Calculated properties

low-density a-InGaZnO4 model with ρ = 5.53 g·cm⁻³, O atom (bonded to 1 In and 2 Ga; 2.76 Å from the defect) (the higher in coupling of 2 such) at an O vacancy holding two H (charge +2; as one H on metal and a hydroxyl; the missing O was bonded to 2 In, 1 Ga and 1 Zn; nearest metals Ga at 1.7 Å, Zn at 2.0 Å, In at 2.6 Å, In at 2.9 Å and Ga at 3.1 Å) by HSE06 on r²SCAN geometries (remark: such values missed their lab check; a learned potential made the glass) => ¹⁷O quadrupole coupling constant (C_Q) 6.35 MHz